With hybrid DFT (HSE06), we obtain for SnOsBe (I4mm) a computed band gap of 0.49 eV.
With GW (G₀W₀@r2SCAN), we obtain for InNaRb₂ICl₃ (Pm) a computed band gap of 5.53 eV.
Calculations on Zn₃Pd₂NiSc₆ (Cmmm) with DFT (r2SCAN) yield a computed band gap of 0.00 eV.
With hybrid DFT (HSE06), we obtain for NiCu₂SiSe₂Te₂ (C2) a computed band gap of 0.00 eV.
Calculations on Al₃GaP₂As₂ (Amm2) with revM06 yield a computed band gap of 3.25 eV.
Calculations on MgAs₂O₆ (P3̄1m) (under uniaxial strain of -0.8% in the [112̄0] direction) with hybrid DFT (HSE06) yield a computed band gap of 5.54 eV.
With hybrid DFT (HSE06), we obtain for MoRbTeO₆ (P312) (under uniaxial strain of +0.5% in the [0001] direction) a computed band gap of 0.00 eV.
With vdW-DF2, we obtain for SnPtPd₂ (P4/mmm) (under biaxial strain of -4.5% in the (001) plane, other dimensions fixed) a computed band gap of 0.00 eV.